1. CsEuS2 (P6_3/mmc): DFT (r2SCAN) lowest zone-centre optic mode frequency (negative when imaginary) 35.65 cm⁻¹
2. Cd7ZnTe8 (P3m1): Stillinger-Weber (force field) lowest zone-centre optic mode frequency (negative when imaginary) 18.51 cm⁻¹
3. ZrPtPd2 (P4/mmm): HSEsol+SOC lowest zone-centre optic mode frequency (negative when imaginary) 132.9 cm⁻¹
4. B3P2Sb (P3m1): DFT-PBEsol lowest zone-centre optic mode frequency (negative when imaginary) 122.3 cm⁻¹, direction-averaged lattice contribution to the thermal conductivity at 300 K 146.7 W/(m·K), phonon thermal conductivity perpendicular to the c-axis at 300 K 180.5 W/(m·K), c-axis phonon thermal conductivity κph at T = 300 K 79.06 W/(m·K), direction-averaged lattice contribution to the thermal conductivity at 300 K with every element isotopically pure 168.4 W/(m·K)
5. Y2S2Se (Immm): PET-OMat-S+D3(BJ) (machine-learned potential) lowest zone-centre optic mode frequency (negative when imaginary) 52.55 cm⁻¹, direction-averaged lattice contribution to the thermal conductivity at 300 K 6.614 W/(m·K), direction-averaged lattice contribution to the thermal conductivity at 300 K with every element isotopically pure 6.670 W/(m·K)
6. Ti6Cd2Cu (Fmmm), ε_[010] = +0.75%, uniaxial: DFT (r2SCAN) lowest zone-centre optic mode frequency (negative when imaginary) 85.87 cm⁻¹
7. Na2LaBiTeS3 (Pm), ε_[001] = +1%, uniaxial: DFT-PBEsol lowest zone-centre optic mode frequency (negative when imaginary) 49.26 cm⁻¹, ⟨ε∞⟩ 7.652, mean long-wavelength refractive index 2.766
8. TlBiCl6 (P312): r2SCAN+D3(BJ) lowest zone-centre optic mode frequency (negative when imaginary) 30.41 cm⁻¹
9. ZrIn2Ga (I4/mmm), under 1.5 GPa pressure: PET-MAD-S 1.6 (machine-learned potential) lowest zone-centre optic mode frequency (negative when imaginary) 90.16 cm⁻¹
10. Ag8CuNi (Cmmm), -3% biaxial strain in the (001) plane: PET-OMAD-S (machine-learned potential) lowest zone-centre optic mode frequency (negative when imaginary) 70.13 cm⁻¹
11. ordered LaTe0.25Se0.75At (Cm): PET-MAD-S 1.6+D3(BJ) (machine-learned potential) lowest zone-centre optic mode frequency (negative when imaginary) 30.05 cm⁻¹
12. D019 WCo3 (P6_3/mmc), (10-10)-plane biaxial strain: +3%, cell clamped out of plane: DFT (r2SCAN) lowest zone-centre optic mode frequency (negative when imaginary) 79.75 cm⁻¹
13. Zn3SbI3 (Pm): DFT-PBEsol lowest zone-centre optic mode frequency (negative when imaginary) 30.59 cm⁻¹
14. LaTeI (P4/nmm): DFT-PBEsol lowest zone-centre optic mode frequency (negative when imaginary) 54.00 cm⁻¹, direction-averaged lattice contribution to the thermal conductivity at 300 K 0.914 W/(m·K), phonon thermal conductivity perpendicular to the c-axis at 300 K 1.012 W/(m·K), c-axis phonon thermal conductivity κph at T = 300 K 0.718 W/(m·K), direction-averaged lattice contribution to the thermal conductivity at 300 K with every element isotopically pure 0.915 W/(m·K)
15. SeOF2 (Pca2_1), under 8 GPa pressure: PET-OMAD-S+D3(BJ) (machine-learned potential) lowest zone-centre optic mode frequency (negative when imaginary) 37.13 cm⁻¹
16. monoclinic InNbO4: DFT (r2SCAN) lowest zone-centre optic mode frequency (negative when imaginary) 119.1 cm⁻¹, direction-averaged lattice contribution to the thermal conductivity at 300 K 9.623 W/(m·K), direction-averaged lattice contribution to the thermal conductivity at 300 K with every element isotopically pure 9.629 W/(m·K)